At the r²SCAN with semicore states level, a Ga atom (bonded to 5 O at 1.88 to 2.29 Å) in amorphous InGaZnO4 with a low mass density of 5.53 g cm⁻³ (undefected host, quenched structure no. 4) (remark: such values missed their lab check; a learned potential made the glass) shows a ⁷¹Ga QCC (C_Q) of 6.8 MHz. According to r²SCAN with semicore states, a Ga atom (bonded to 5 O at 1.84 to 2.10 Å) in amorphous In-Ga-Zn-O (In:Ga:Zn = 3:1:2) (undefected host, quenched structure no. 2) (remark: such values missed their lab check; a learned potential made the glass) has a ⁷¹Ga QCC (C_Q) of 12.6 MHz. At the r²SCAN level, a Ga atom (bonded to 5 O; 2.70 Å from the defect) at interstitial H (charge -1; as a hydroxyl; nearest metals Zn at 2.3 Å, Zn at 2.4 Å, Ga at 2.7 Å, Zn at 2.7 Å and Ga at 2.7 Å) in amorphous In-Ga-Zn-O (In:Ga:Zn = 2:2:1) (remark: such values missed their lab check; a learned potential made the glass; the structure isn't a minimum in HSE06; metals trap two of the electrons, and in HSE06 such forms are almost never as stable as charge +1; the sign means little, as η is near 1) shows a ⁷¹Ga QCC (C_Q) of -20.9 MHz and a η (EFG) of 0.93. According to LAK on r²SCAN geometries, a Ga atom (bonded to 5 O; 3.79 Å from the defect) at interstitial H (charge -1; as H on metal; nearest metals Ga at 1.5 Å, Ga at 2.3 Å, Ga at 3.0 Å, Ga at 3.4 Å and Ga at 3.5 Å) in amorphous Ga2O3 (remark: such values missed their lab check; a learned potential made the glass; usually not the lowest form at this charge; includes a lasting rearrangement of the glass; the sign means little, as η is near 1) has a ⁷¹Ga QCC (C_Q) of 15.5 MHz. According to HSE06 on r²SCAN geometries, a Ga atom (bonded to 5 O; to 4 O without the defect; 2.75 Å from the defect) at interstitial H (charge -1; as H on metal; nearest metals In at 1.8 Å, Zn at 1.9 Å, Ga at 2.7 Å, In at 2.9 Å and In at 3.3 Å) in amorphous In-Ga-Zn oxide (In:Ga:Zn = 3:1:1) (remark: such values missed their lab check; a learned potential made the glass; usually not the lowest form at this charge) has a ⁷¹Ga QCC (C_Q) of 25.0 MHz. According to LAK on r²SCAN geometries, a Ga atom (bonded to 4 O at 1.82 to 1.86 Å) in amorphous In-Ga-Zn-O (In:Ga:Zn = 1:3:6) (undefected host, quenched structure no. 2) (remark: such values missed their lab check; a learned potential made the glass) has a ⁷¹Ga QCC (C_Q) of 11.6 MHz. According to LAK on r²SCAN geometries, a Ga atom (bonded to 4 O at 1.83 to 1.93 Å) in amorphous In-Ga oxide (In:Ga = 1:5) (defect-free, quenched sample 2) (remark: such values missed their lab check; a learned potential made the glass) has a ⁷¹Ga QCC (C_Q) of 13.6 MHz. According to LAK on r²SCAN geometries, a Ga atom (bonded to 4 O; 3.87 Å from the defect) at an O vacancy (charge 0; the missing O was bonded to 1 In and 2 Ga; nearest metals Ga at 1.4 Å, In at 1.7 Å, Ga at 2.9 Å, Zn at 3.3 Å and Ga at 3.4 Å) in amorphous In-Ga-Zn oxide (In:Ga:Zn = 1:2:1) (remark: such values missed their lab check; a learned potential made the glass) has a ⁷¹Ga QCC (C_Q) of -35.8 MHz.